DFT results

cubic Cs₂HF (space group Fm-3m, cubic) was studied in DFT-r2SCAN, where its volume equals 25.4 Å^3/atom.
Within DFT-r2SCAN, monoclinic NiSrNa₃Ge (space group P2₁/m, monoclinic) (remark: the magnetic order is undecided) is found to have a magnetic moment per atom of 0.00 μB per atom.
cubic VLi₃S₄ (space group P-43m, cubic) was studied in DFT-HSE06, where its calculated smallest direct gap equals 3.27 eV.
Within r²SCAN+rVV10, orthorhombic BiYTe₆ (space group Amm2, orthorhombic) is found to have a calculated electronic band gap of 0.00 eV.
Within DFT-HSE06, trigonal Ta₂CaO₆ (space group P-31m, trigonal) is found to have a calculated smallest direct gap of 5.87 eV and a calculated energy gap including spin-orbit interaction of 5.84 eV. In experiments on Ta2CaO6 (phase not stated), the band gap is 4.0 eV.
trigonal In₂LiKSb₂ (space group P3m1, trigonal) was studied in DFT-r2SCAN, where its mass density equals 4.58 g/cc, its E_hull (compound itself excluded from the hull) equals 6 meV atom⁻¹ and its E_coh per atom equals 2.53 eV atom⁻¹.
tetragonal Sn₂CsCl₅ (space group I4/mcm, tetragonal) was studied in r²SCAN+rVV10, where its magnetic moment per atom equals 0.00 μB per atom.
Within DFT-r2SCAN, Sc2HfZrSb2 (space group P-4m2) is found to have a calculated electronic band gap of 0.00 eV.
Within HSE06 with spin-orbit coupling, orthorhombic BiCdCaBaAs (space group Cmc2₁, orthorhombic) is found to have a HSE06 single-axis weight of the spin polarisation at the bottom of the conduction band of 96 %, a CB-edge spin splitting Δc from HSE06 of 39 meV, an Eg (HSE06+SOC) of 0.48 eV, a fraction of the valence-band-edge spin texture along a single axis (HSE06) of 83 %, a VBM spin splitting (HSE06) of 41 meV and a HSE06 Rashba coefficient αR at the CBM of 1.11 eV Å.
hexagonal Pb₂Hg₂SrNa (space group P-6m2, hexagonal) was studied in DFT-PBEsol, where its resistivity of a square wire of width 8 nm at 300 K equals 38.9 μΩ·cm.
Within r²SCAN+rVV10, SnSi (space group F-43m) is found to have a volume of 27.0 Å^3/atom.
monoclinic CaCdSe₄C₄N₄ (space group C2, monoclinic) was studied in DFT-HSE06, where its calculated smallest direct gap equals 3.66 eV.
Li2ZrS3 (space group Immm) was studied in DFT-r2SCAN, where its magnetic moment per atom equals 0.00 μB per atom.
cubic Ti₂FeS₄ (space group Fd-3m, cubic) was studied in DFT-r2SCAN, where its highest magnetic moment on any atom equals 3.13 μ_B, its spontaneous magnetization equals 0.18 T, its Fermi-level spin polarization magnitude equals 100 % and its energy of the lowest non-ferromagnetic order relative to the ferromagnetic state equals 35 meV per magnetic atom.
Within r²SCAN+rVV10, BaSb3 (space group Pm-3m) is found to have a mass density of 6.87 g/cc, an E_hull (compound itself excluded from the hull) of 193 meV atom⁻¹, an E_coh per atom of 3.16 eV atom⁻¹ and an electronic DOS g(EF) of 0.49 per eV per atom.
pilsenite (Bi₄Te₃) was studied in rev-vdW-DF2, where its mass density equals 8.08 g/cc, its E_hull (compound itself excluded from the hull) equals 37 meV atom⁻¹ and its electronic DOS g(EF) equals 0.03 per eV per atom. As measured, Bi4Te3 (R-3m) has a density of 8.45 g/cm³ (pilsenite).